Computed values

According to r2SCAN, Ir-193 Moessbauer spectrometry of hexagonal AsIrSc in P-62m, No. 189 has an isomer shift (IS) at the Ir site relative to Ir metal of -0.63 mm/s.

According to HSE06, Rb3Ag3MgBr8 in R-3m has a computed bandgap of 3.77 eV.